First-principles data

Sc2SbBi (space group Pbcm) by PBEsol (remark: without LO-TO splitting) -> maximum zone-center phonon frequency (no LO-TO splitting) 268 cm^-1
Ga5PAs4 (space group Imm2) by PBEsol (remark: without LO-TO splitting) -> maximum zone-center phonon frequency (no LO-TO splitting) 353 cm^-1
Au2CNV4 (space group P-3m1, #164) by PET-OMat-S (machine-learned potential) (remark: without LO-TO splitting) -> maximum zone-center phonon frequency (no LO-TO splitting) 703 cm^-1
InScZr (space group I4mm, #107) by MACE-MPA-0 (machine-learned potential) (remark: doubtful: it relaxed to a cell whose proportions differ from the given one's by over 8%; without LO-TO splitting) -> maximum zone-center phonon frequency (no LO-TO splitting) 180 cm^-1
Au2Cu13 (space group P-1, #2) by PBEsol (remark: without LO-TO splitting) -> maximum zone-center phonon frequency (no LO-TO splitting) 237 cm^-1
CoCuTi6 (space group I4/mmm, #139) by PBEsol (remark: without LO-TO splitting) -> maximum zone-center phonon frequency (no LO-TO splitting) 293 cm^-1
GaO4V (space group C2/m, #12) by PET-MAD-S 1.6+D3(BJ) (machine-learned potential) (remark: without LO-TO splitting) -> maximum zone-center phonon frequency (no LO-TO splitting) 938 cm^-1
ordered InP0.75As0.25 (space group P3m1, #156) by PET-MAD-S 1.6 (machine-learned potential) (remark: without LO-TO splitting) -> maximum zone-center phonon frequency (no LO-TO splitting) 328 cm^-1